First-principles data

## aqueous cleavage of the Si-O bond of Si-OH at a bridgehead of the cage Si(OSiH2O)3SiH (a cluster model of SiO2) by water, in neat water with 3 additional explicit waters, associative route
LC-ωPBE-D3(BJ)/SMD//B3LYP-D4 results
remark: this method missed its lab check; in ωB97M-V/SMD it lies below a neighboring minimum, so is no barrier from that side
G(TS1) − G(separated reactants) for Si–O formation at 25 °C: 48.7 kJ mol⁻¹
Gibbs free energy of TS2 (2 H transfers) relative to the separated reactants at 25 °C: 80.3 kJ mol⁻¹
relative free energy of TS3 (2 H transfers, 25 °C, isolated reactants = 0): 80.6 kJ mol⁻¹

## VN (vanadium mononitride) (P-6m2, No. 187), dissolved Au, Δμi ≤ 0 and vacancy E_f ≥ 0 as the only bounds on the rich limits, no limits from other compounds
RPBE on r2SCAN geometries results
remark: the same calculation in r2SCAN missed its lab check; this route is in doubt
equilibrium activation energy Q for diffusion via V vacancies in the V-rich limit, measured from its lowest-energy site: 6.24 eV
equilibrium activation energy Q for diffusion via N vacancies in the V-rich limit, measured from its lowest-energy site: 4.79 eV
equilibrium activation energy Q for diffusion via V vacancies in the N-rich limit, measured from its lowest-energy site: 4.29 eV
Q (V_N mechanism, equilibrium, N-rich, from the most stable site): 10.63 eV

## bare Pt(111), Cl atom (in Cl3Ti; bonded to Ti) of the adsorbed product of the step TiCl4 → TiCl3* + Cl*, coverage 0.94 per nm²
RPBE ΔSCF on r2SCAN+rVV10 geometries results
remark: its lab check passed, but had no case like this; the program warned about the relaxation's electronic state; the product may have lower forms
EB(Cl 2p3/2) (EF = 0, calibrated to one experimental line): 198.03 eV

## amorphous InGaZnO₄ (a-InGaZnO₄), O atom (bonded to 1 Ga and 2 Zn; 2.63 Å from the defect) at an O vacancy with one H 2.1 Å away (charge -1; as H on metal; the missing O was bonded to 1 Ga and 2 Zn; the metals nearest to the vacant site are Zn at 1.4 Å, Ga at 1.6 Å, Zn at 2.8 Å, Zn at 3.4 Å and Zn at 3.6 Å)
r²SCAN results
remark: such values missed their lab check; a learned potential made the glass; metals trap two of the electrons, and in HSE06 such forms are almost never as stable as charge +1
C_Q (e²qQ/h) of ¹⁷O: 5.73 MHz
EFG asymmetry parameter η: 0.51

## reaction Al(C₂H₅)I* → AlI* + C₂H₅* on Al/Cu-terminated η2-CuAl(001) (axes b < c < a)
r2SCAN+rVV10//rev-vdW-DF2 results
remark: this method puts whole depositions too far uphill
energy of reaction with all species adsorbed separately: -0.03 eV

## interstitial H near the interface of Al2O3 on Al0.25Ga0.75N(0001), 5.0 Å into the Al0.25Ga0.75N from interface 2, the N face, (000-1), of Al0.25Ga0.75N against Al2O3, bonded to 1 N at charge +1, bonded to 2 Al + 1 Ga at charge -1
HSE results
remark: one site in one model; this method missed its lab check
effective Hubbard correlation energy U of the defect at charge 0: -2.52 eV

## gaseous WOCl4(NCMe), name: (acetonitrile)tetrachlorooxotungsten
r2SCAN-D4//ωB97X-D3(BJ) results
remark: not checked against measurements; the ion may have a lower form
adiabatic electron affinity (anion is a weakly bound complex of fragments): 3.12 eV

## monoclinic P21/c Hf₀.₅Zr₀.₅O₂ co-doped with La (3.12%) and P (3.12%) on the cation sublattice, 0 GPa, Hf₁₅Zr₁₅LaPO₆₄ quasirandom supercell, single configuration
DFT-LDA results
mean static k value at fixed strain: 19.0
lowest principal static dielectric constant at constant strain: 15.9
intermediate principal low-frequency dielectric constant at constant strain, ionic plus electronic: 19.8
largest eigenvalue of the static dielectric tensor at fixed strain: 21.2

## α-cristobalite SiO₂(101) surface with 4.9 single silanol groups per nm², band of the Si-O stretch of OH bonded to Mg and Si (one mode per cell) at the reacting site after the step O-SiMe3* + MgCp2 → O-Mg(C5H5)* + Si(C5H5)Me3 (earlier: SiMe3(NMe2) binds at O-H and loses NMe2 as HNMe2), cell area 1.6 nm²
GGA-PBEsol results
remark: not checked against measurements; the product may have lower forms
out-of-plane IR intensity per cell: 49 km/mol

## tetragonal BTO, Mn_Ba
r2SCAN with HSE06 band edges results
remark: the perfect host is probably unstable at 0 K; not converged with the cell's size; less sure for a partly filled d or f shell; the carriers may be the host's own; a charge may not be stable; the host's gap is unsure; this method missed its lab check
(+2/+1) double donor level above the valence band: 0.34 eV
(+2/+1) double donor level below the conduction band: 2.97 eV

## aqueous oxidation of the Ge-Si bond of GeH2-Si on an edge of a ten-atom cage cut from silicon and capped with H, as on a (100) face, with Si elsewhere (a cluster model of SiGe) by peracetic acid, 1 M etchant, +3 explicit H2O, multi-step oxidation
LC-ωPBE-D3(BJ)/SMD//B3LYP-D4 results
remark: this method missed its lab check; ωB97M-V's barriers for Ge and SiGe are far above those from measured etch rates
effective activation Gibbs energy at 25 °C (maximum rise above the lowest preceding minimum, reactants included): 131.7 kJ mol⁻¹
decadic logarithm of the Eyring–Polanyi rate per bond in s⁻¹ at 25 °C with etchant at 1 mol dm⁻³: -10.3

## C (Fd-3m), Mg on C's site next to S on C's site, charge -1, spin 1/2, about Cs symmetry, nucleus: S with 3 C at 1.71 to 1.84 Å and 1 Mg at 2.12 Å, part of the defect and with the most spin
HSE results
remark: this charge is never the stable one; probably depends on the cell's size
integrated spin magnetization in the atom's Voronoi volume: 0.249 electrons
net s-electron spin within the atom's projector augmented-wave sphere: 0.008 electrons
p contribution to the site's PAW-sphere spin magnetisation: 0.127 electrons
d-orbital spin population in the atom's PAW sphere: 0.055 electrons

## Y-doped rocksalt Zn₀.₆₇Mg₀.₃₃O with Y on 12.5% of cation sites and charge-compensating cation vacancies on 6.25%, 0 GPa, Zn₂₃Mg₁₆Y₆O₄₈ quasirandom supercell, single configuration
DFT-LDA results
remark: not checked against measurements
unit-cell parameter a: 4.285 angstrom

## OH⁻/N(CH₃)₄⁺ etching of the Ge-H bond of GeH₃-H in water, reactants plus 3 explicit H2O, preformed etchant complex conc. 1 M, associative mechanism
ωB97M-V/SMD//B3LYP-D4 results
remark: this method missed its lab check; rough, as its top isn't a saddle; ωB97M-V's barriers for Ge and SiGe are far above those from measured etch rates
effective activation Gibbs energy at 25 °C (maximum rise above the lowest preceding minimum, reactants included): 112.4 kJ mol⁻¹
log10 of the Eyring rate constant per bond (s⁻¹) at 25 °C and 1 M preassociated etchant: -6.9

## monoclinic ZrO2 (P21/c), interstitial N, net spin 0 μB at charge +5 and 1 μB at charge +4, in a metastable form at charge +5
HSE results
remark: a lower electronic state was found; one charge is never the lowest (negative U); an unsure charge correction; the host also self-traps holes; such barriers missed their lab check, and real ones can be far lower
classical hole capture barrier at charge +4 from the configuration coordinate diagram: 0.25 eV
Marcus hole-capture barrier, q = +4: 0.21 eV

## Ti₂CN (I4₁/amd, No. 141), manganese diffusion by exchange with a vacancy, atomically ordered alloy, impurity substituting for titanium and paired with a vacant titanium site
optB86b-vdW on r2SCAN geometries results
remark: not checked against measurements; activation energies built on it missed their lab check
Em (3D): 4.03 eV
E_saddle,max (solute hops) − E_min (solute–vacancy pair): 3.02 eV

## H at an interstitial site in amorphous In-Ga-Mg oxide (In:Ga:Mg = 1:1:1 at. ratio), 154-atom model no. 6
DD-PBE0 + transition-state theory with r2SCAN prefactors results
remark: a learned potential made the glass; the activation energy is too high, to judge by measurements on In-Ga-Zn oxides
log₁₀(D / cm² s⁻¹) in charge state +1 at 100 °C: -17.8
log₁₀(D / cm² s⁻¹) in charge state +1 at 200 °C: -14.2
log₁₀(D / cm² s⁻¹) in charge state +1 at 300 °C: -12.0
log₁₀(D / cm² s⁻¹) in charge state +1 at 400 °C: -10.4

## h-boron nitride, Be_B-V_N complex, at the measured lattice, charge -1, spin 1/2, about C2v symmetry, nucleus: N with 3 B at 1.44 to 1.45 Å, 3.35 Å from the atom with the most spin, mean of 4 alike
HSE results
isotropic part of the nitrogen-14 hyperfine tensor: 1.95 MHz
¹⁴N dipolar HFCC A_dip (A∥ = A_iso + 2A_dip): 0.44 MHz
¹⁴N nuclear quadrupole coupling constant: -0.14 MHz
EFG asymmetry parameter η: 0.05
integrated spin magnetization in the atom's Voronoi volume: 0.011 electrons
net s-electron spin within the atom's projector augmented-wave sphere: 0.001 electrons

## gaseous HfCl3(Me-amd), name: trichloro(N,N'-dimethylacetamidinato)hafnium
G0W0@ωB97X-D3(BJ)//ωB97X-D3(BJ) results
remark: not checked against measurements
BE of occupied level 19 (levels counted from the highest, degeneracies grouped): 23.8 eV
BE of occupied level 20 (levels counted from the highest, degeneracies grouped): 23.8 eV
BE of occupied level 21 (levels counted from the highest, degeneracies grouped): 24.1 eV
BE of occupied level 22 (levels counted from the highest, degeneracies grouped): 24.4 eV
BE of occupied level 23 (levels counted from the highest, degeneracies grouped): 27.4 eV
BE of occupied level 24 (levels counted from the highest, degeneracies grouped): 30.1 eV

## Zn₄SeS₃ (P-43m, No. 215), Ru_Zn, chemically ordered alloy
r2SCAN with HSE06 band edges results
ZPL energy for electron capture by the +1 charge state: 1.74 eV
lattice relaxation energy for electron capture by the +1 charge state: 0.33 eV
mean phonon energy of the q → q − 1 electron-capture transition with q = +1: 32 meV
lower bound to the Huang-Rhys S factor for electron capture at a centre in charge state +1: 10.5
classical NMP barrier (e⁻ capture, initial charge state +1): 1.49 eV
emission linewidth at 300 K for electron capture by the +1 charge state: 0.33 eV

## alpha-germanium, N_Ge-Oᵢ complex, at the measured lattice, charge +1, Cs symmetry, local vibrational mode: the 2nd highest of 5
HSE results
harmonic wavenumber for a supercell of 64 lattice sites with single-k-point sampling: 529 1/cm

## InGaAs₂, recoiling As atom, CuAu-ordered ZB, first shell 2 Ga and 2 In, 144 atoms per supercell, 0 K, recoil direction roughly 3° from [111], 70° off the closest bond, b = 2.2 Å from the As atom 3.3 Å downstream, single run, ER = 9.95 eV
r2SCAN molecular dynamics results
PKA displacement at t = 60.95 fs: 2.47 angstrom
PKA displacement at t = 90.76 fs: 2.98 angstrom
PKA displacement at t = 135.76 fs: 3.34 angstrom
PKA displacement at t = 203.26 fs: 3.49 angstrom
PKA displacement at t = 300.76 fs: 3.38 angstrom

## pristine Si(001)(2×1), band of the symmetric stretch of H bonded to Ge and Si (one mode per cell) at the reacting site after the step Ge2H6(g) → Ge2H5* + H* (at the two atoms of one dimer (bare Si and bare Ge)), cell area 2.4 nm²
r2SCAN+rVV10 results
remark: the product may have lower forms
harmonic frequency ω: 926 1/cm
ν̃_harm with H replaced by ²H: 659 1/cm

## amorphous In-Ga oxide (In:Ga = 3:1), In atom (neighbours O at 2.10, 2.13, 2.21, 2.24, 2.26 and 2.28 Å; nearest metal In at 3.12 Å), defect-free, quenched sample 5
r2SCAN ΔSCF results
remark: not checked against measurements; a learned potential made the glass
core-electron binding energy shift ΔCEBE of In 3d from the In mean in the defect-free film: 0.06 eV

## bixbyite indium(III) oxide, F_O-Si_In complex, charge +2, C1 symmetry, atom: the defect's F, with 3 In and 3 O as neighbours
r²SCAN results
on-site IFC along the stiffest principal axis (rest of the lattice fixed): 13.3 eV/Å²
on-site force constant along the intermediate principal axis (all other atoms fixed): 5.45 eV/Å²
minimum principal value of the onsite force-constant tensor Φii (all other atoms clamped): 4.07 eV/Å²

## one scandium atom incorporated on the silicon sublattice of CoSi₂ at 1.9 Å below the Co/Si-terminated (110) face
BEEF-vdW on rescaled rev-vdW-DF2 geometries results
remark: the same calculation in rev-vdW-DF2 missed its lab check on pure metals
Sc-for-Si substitution energy vs. solid scandium and silicon: 0.22 eV
solute segregation energy (zero at the corresponding site 3.8 Å deep, negative where this site is more stable): 0.00 eV

## Pca2₁ HfO₂ with Al on 12.5% and W on 6.25% of the cation sites, zero stress, single Hf₂₆Al₄W₂O₆₄ SQS, homogeneous polarization switching via Pbcm, O ions crossing the cation planes
r2SCAN+rVV10 results
remark: not checked against measurements
barrier height for polarization switching: 171.3 meV per formula unit
relative energy of the reversed state (initial state = 0, dopants not redistributed): 0.3 meV per formula unit
switched charge density along c divided by two (Ps): 81.6 μC/cm²

## Si(SiH₃)₂(OH)-SiH₃ + H₂O₂ + H₃O⁺ in water, oxidation at the Si-Si bond (cluster model of silicon), microsolvated with 3 more H2O, 1 mol/L etchant, pre-formed etchant complex, alternative route, oxidation in several steps
ωB97M-V/SMD//B3LYP-D4 results
remark: this method missed its lab check
effective activation Gibbs energy at 25 °C (maximum rise above the lowest preceding minimum, reactants included): 123.4 kJ mol⁻¹

## the gas-phase protolysis YCp3 + HCOOH → Y(HCOO)Cp2 + CpH
ωB97X-D3(BJ) results
Y–C bond distance (reacting bond, first reactant): 2.64 angstrom
Mayer's bond order for the reacting yttrium-carbon bond in the first-listed reactant: 1.49
atomic charge of Y in the first reactant from Hirshfeld population analysis: 0.56 e
H–O interatomic distance for the bond undergoing reaction in the second reactant: 0.97 angstrom
second-reactant Mayer bond order for the H–O bond that undergoes reaction: 0.95

## wurtzite aluminum nitride (P6₃mc, No. 186), Ga_Al-V_N complex, M_tot = 0 μ_B at q = -1, M_tot = 1 μ_B at q = -2, metastable state at q = -1
DD-r2SCAN results
remark: a lower electronic state was found; such barriers missed their lab check, and real ones can be far lower
Eb,n (classical, CC diagram, q = -1 before capture): 0.00 eV
Marcus electron-capture barrier, q = -1: 0.00 eV

## β-gallium(III) oxide, C_O-Cl_O complex, charge 0, spin 1/2, on the O site with 3 Ga at a mean 1.91 Å and the O site with 4 Ga at a mean 2.01 Å, about Cs symmetry, nucleus: O with 3 Ga at 1.83 to 1.96 Å, 2.98 Å from the atom with the most spin, mean of 2 alike
DD-PBE0 on HSE06 geometries results
remark: this charge is never the stable one
a_iso(¹⁷O): -24.4 MHz
uniaxial hyperfine constant b of the oxygen-17 nucleus (A∥ = a + 2b): -6.32 MHz
¹⁷O quadrupole coupling constant: 5.46 MHz
integrated spin magnetization in the atom's Voronoi volume: 0.037 electrons

## Ir (Fm-3m), cleavage through a sheet of Ga on Ir sites in the (111) plane, 3.91 Ga per nm² or 1 per 4 primitive cells of the plane, neutral cell, cut between atomic planes 2.22 Å apart, with Ga on the relaxed surface after cleaving
r²SCAN results
work function (of the face with Ga): 5.22 eV